amorphous SiO2 with 4.1 OH per nm², reaction O-H* + Zr(NMe2)4 → O-Zr(NMe2)3* + HNMe2 (Zr(NMe2)4 = tetrakis(dimethylamido)zirconium) at a full inhibitor layer of acetic acid (bound by AcOH + OH* → C2H3O2* + H2O; 3.4 per nm²), less one molecule per cell,, 1.45 nm² cell, gas at 10 Pa by transition-state theory on r²SCAN+rVV10 (remark: not checked against measurements; from a constrained structure, not a true saddle; one patch of a glass that a learned potential made; the slab has a lower form; with estimated vibrations) → common logarithm of the net per-site reaction rate in s⁻¹ at 150 °C, competition from other reactions ignored 4.1, common logarithm of the net per-site reaction rate in s⁻¹ at 250 °C, competition from other reactions ignored 3.1, common logarithm of the net per-site reaction rate in s⁻¹ at 350 °C, competition from other reactions ignored 1.8